r2SCAN run on ErRe2SiC [Cmcm] (remark: 4f moments left out) finished: magnetic moment per atom = 0.00 μB/atom
r2SCAN run on scandium carbodiimide [R32] finished: magnetic moment per atom = 0.00 μB/atom
PBEsol run on ScZnGeP [P4/nmm] finished: magnetic moment per atom = 0.00 μB/atom
r2SCAN+rVV10 run on caesium metaarsenite [P2_1] finished: magnetic moment per atom = 0.00 μB/atom
r2SCAN run on CsKMg2F6 [Fm-3m] finished: magnetic moment per atom = 0.00 μB/atom
r2SCAN run on lithium scandium diphosphate [C2] finished: magnetic moment per atom = 0.00 μB/atom
PBE run on Cs3SbBr6 [Fm-3m] finished: magnetic moment per atom = 0.00 μB/atom
PBEsol run on CaMg7B2 [P3m1] finished: magnetic moment per atom = 0.00 μB/atom
r2SCAN+rVV10 run on ThWN3 [Pm-3m] finished: magnetic moment per atom = 0.00 μB/atom
r2SCAN run on NaInSnO4 [Pnma] finished: magnetic moment per atom = 0.00 μB/atom
r2SCAN run on ReCuAl2 [Fm-3m] finished: magnetic moment per atom = 0.00 μB/atom
r2SCAN run on FrAl3O5 [C2/c] finished: magnetic moment per atom = 0.00 μB/atom
r2SCAN run on MgRh2O4 [P2/m] finished: magnetic moment per atom = 0.00 μB/atom
HSE06 run on CdGaPS [Pmn21] finished: magnetic moment per atom = 0.00 μB/atom
r2SCAN run on NaSbSe2 [R-3m] finished: magnetic moment per atom = 0.00 μB/atom
r2SCAN run on Li2Tm3PS4 [R3m] (remark: 4f moments left out) finished: magnetic moment per atom = 0.00 μB/atom
r2SCAN run on cesium dititanate [C2/m] finished: magnetic moment per atom = 0.00 μB/atom
r2SCAN run on Ni2InSn3 [Fmm2] finished: magnetic moment per atom = 0.00 μB/atom
r2SCAN+rVV10 run on Pb2GeCl6 [P212121] finished: magnetic moment per atom = 0.00 μB/atom
r2SCAN run on TiReTc2 [I4/mmm] finished: magnetic moment per atom = 0.00 μB/atom
r2SCAN run on NaPtTl [F-43m] finished: magnetic moment per atom = 0.00 μB/atom
PBEsol run on NaCaP [Pmc2_1] finished: magnetic moment per atom = 0.00 μB/atom
r2SCAN+D4 run on Hg2Br [C2/m] finished: magnetic moment per atom = 0.00 μB/atom
r2SCAN+rVV10 run on CaLu2BiPo2 [P-3m1] finished: magnetic moment per atom = 0.00 μB/atom
r2SCAN+rVV10 run on AgBiHgI6 [R3] finished: magnetic moment per atom = 0.00 μB/atom
vdW-DF-cx run on silicon monoselenide [Cmcm] finished: magnetic moment per atom = 0.00 μB/atom
r2SCAN run on VTcO6 [P1] finished: magnetic moment per atom = 0.00 μB/atom
r2SCAN run on Ru3SnC [Pm-3m] finished: magnetic moment per atom = 0.00 μB/atom
HSE06 run on NaCuTe [P4/nmm] finished: magnetic moment per atom = 0.00 μB/atom
r2SCAN run on Li2AuVS4 [P-42m] finished: magnetic moment per atom = 0.00 μB/atom
r2SCAN+rVV10 run on Ti3Mo3Al2 [R32] finished: magnetic moment per atom = 0.07 μB/atom
PBE run on TlPd2Te2 [I4/mmm] finished: magnetic moment per atom = 0.00 μB/atom